First-principles data

| Formula | Symmetry | Case | Functional | Result |
|---|---|---|---|---|
| η-Hf3N2 | - | (01-15)-oriented surface | r2SCAN | Ead of H using r²SCAN -1.48 eV; Ead of N using r²SCAN -3.30 eV; E_ads(H) − E_ads(N) (r2SCAN) 1.816 eV |
| orthorhombic CuMgInTe3 | No. 20 | (3 1 0)-oriented surface | r2SCAN+rVV10 | E_surf 0.47 J m⁻² |
| SrCaGe | Pnma | - | G0W0 from r2SCAN (with r2SCAN's spin-orbit coupling added) | calculated minimum direct band gap (G0W0+SOC) 1.03 eV; calculated Eg,dir − Eg (G0W0+SOC) 0.02 eV |
| tetragonal MnPd3 | No. 123 | - | r2SCAN | modulus of rigidity 65 GPa; Young's modulus of elasticity 171 GPa |
| orthorhombic YRhGe2 | No. 71 | - | r2SCAN | modulus of rigidity 55 GPa; Young's modulus of elasticity 143 GPa |
| hexagonal GdZnGa | No. 194 | - | r2SCAN | cell volume per atom 20.4 Å³/atom |
| monoclinic Al31Ge16BS16 | No. 3 | - | r2SCANh | enthalpy of formation -0.49 eV per atom |
| orthorhombic MoNiB2 | No. 62 | (0 0 1)-oriented surface, spin-unpolarized | r2SCAN | work function 4.54 eV |